| crystal | system | method | remark | result |
|---|---|---|---|---|
| Cu filling a single Rh vacancy 0.5 Å beneath the MnP-type RhSi(011) surface with Si termination | indexed with b < a < c | RPBE on rescaled rev-vdW-DF2 geometries | the same calculation in rev-vdW-DF2 missed its lab check on pure metals | substitution energy (Cu taken from solid Cu, Rh returned to solid Rh) 1.27 eV; segregation energy (from the like site 3.3 Å deep, negative if this site is favored) -0.20 eV |
| Al/Ir-terminated IrAl(110) with one Al atom 4.4 Å below the surface replaced by Cl | - | r²SCAN+rVV10 on rescaled rev-vdW-DF2 geometries | the same calculation in rev-vdW-DF2 missed its lab check on pure metals | substitution energy (Cl taken from gaseous HCl minus ½ H2, Al returned to solid Al) 7.90 eV |
| substitutional C at a site 3.7 Å below the Rh(100) surface | C shifts off the site during geometry optimization | RPBE on rescaled rev-vdW-DF2 geometries | the same calculation in rev-vdW-DF2 missed its lab check on pure metals | substitution energy (C taken from gaseous CH4 minus 2 H2, Rh returned to solid Rh) 3.63 eV |
| Mo3Si(110) slab with one Cl atom substituted at the Mo site 4.1 Å below its Si-terminated surface | - | RPBE on rescaled rev-vdW-DF2 geometries | the same calculation in rev-vdW-DF2 missed its lab check on pure metals | substitution energy (Cl taken from gaseous HCl minus ½ H2, Mo returned to solid Mo) 4.83 eV |
| Br in place of one Ru atom 4.2 Å below the Ru/Si-terminated CsCl-type RuSi(110) surface | - | r²SCAN+rVV10 on rescaled rev-vdW-DF2 geometries | the same calculation in rev-vdW-DF2 missed its lab check on pure metals | substitution energy (Br taken from gaseous HBr minus ½ H2, Ru returned to solid Ru) 7.73 eV |
| Ru in place of one Ta atom 2.2 Å below the Ta(110) surface | - | BEEF-vdW on rescaled rev-vdW-DF2 geometries | the same calculation in rev-vdW-DF2 missed its lab check on pure metals | substitution energy (Ru taken from solid Ru, Ta returned to solid Ta) -0.83 eV; segregation energy (from the like site 4.6 Å deep, negative if this site is favored) 0.33 eV |
| Ru in place of one Si atom in the top plane of the Si-terminated hexagonal MoSi2(10-11) surface | - | RPBE on rescaled rev-vdW-DF2 geometries | the same calculation in rev-vdW-DF2 missed its lab check on pure metals; metastable, as a structure with a displaced host atom lies lower | substitution energy (Ru taken from solid Ru, Si returned to solid Si) 1.53 eV; segregation energy (from the like site 4.5 Å deep, negative if this site is favored) -0.52 eV |
| one Br dopant at a first-layer Ti lattice site of the Ti(0001) slab | Br shifts off the site during geometry optimization | RPBE on rescaled rev-vdW-DF2 geometries | the same calculation in rev-vdW-DF2 missed its lab check on pure metals; magnetic, but relaxed without spin; metastable, as the impurity lies lower away from the site | substitution energy (Br taken from gaseous HBr minus ½ H2, Ti returned to solid Ti) -1.69 eV; segregation energy (from the like site 4.5 Å deep, negative if this site is favored) -3.14 eV |
| one Sn dopant at a first-layer Ir lattice site of the Ir(100) slab | - | BEEF-vdW on rescaled rev-vdW-DF2 geometries | the same calculation in rev-vdW-DF2 missed its lab check on pure metals; the real surface reconstructs, unlike this one | substitution energy (Sn taken from solid α-Sn, Ir returned to solid Ir) -1.70 eV; segregation energy (from the like site 3.8 Å deep, negative if this site is favored) -2.31 eV |
| Zn on W's site in amorphous WN | mean over sites | PBEsol on r²SCAN geometries | not checked against measurements; a learned potential made the glass | substitution energy (against bulk Zn and bulk W) 1.25 eV |
| C in place of one Si atom 1.9 Å below the Si-terminated TaSi2(10-12) surface | C relaxes off the site | BEEF-vdW on rescaled rev-vdW-DF2 geometries | the same calculation in rev-vdW-DF2 missed its lab check on pure metals | substitution energy (C taken from gaseous CH4 minus 2 H2, Si returned to solid Si) 3.26 eV; segregation energy (from the like site 4.2 Å deep, negative if this site is favored) -1.05 eV |
| Ni substituting for one Ru atom 2.3 Å beneath the stepped Ru(10-15) surface | - | r²SCAN+rVV10 on rescaled rev-vdW-DF2 geometries | the same calculation in rev-vdW-DF2 missed its lab check on pure metals | substitution energy (Ni taken from ferromagnetic solid Ni, Ru returned to solid Ru) 0.35 eV; segregation energy (from the like site 3.9 Å deep, negative if this site is favored) -0.08 eV |